the reaction AlCl3* → AlCl2* + Cl* on Al-terminated Al3Ta(110) precovered with 8.6 CH3 per nm², 1.4 nm² cell / RPBE//rev-vdW-DF2 (remark: the layer has a lower arrangement that the search missed; any barrier to entering the layer is left out; no saddle was found on the path) / E_max of the proposed path vs. gas-phase reactant 3.03 eV